Calculated properties

cubic NbFeRuAl [F$\bar{4}$3m] by r2SCAN -> n(Al 3p) per atom summed over filled states 2.3, centroid of the occupied Al 3p PDOS (E$_{VBM}$ = 0) -3.46 eV